Computed values

r²SCAN molecular dynamics predicts that one impact of a neutral 25 eV C atom on bare Si(100)-p(2×2) surface with asymmetric dimers (incident along the normal, aimed at a point 0.1 Å from the highest Si atom, on a line that passes 0.10 Å from Si at the top and 1.82 Å from Si 1.4 Å below the top, slab at 0 K, depths below the host's highest atom, negative above it) (remark: one trajectory, not a mean) has a projectile kinetic energy at 22.1 fs of 4.85 eV and a projectile kinetic energy at 29.5 fs of 4.35 eV.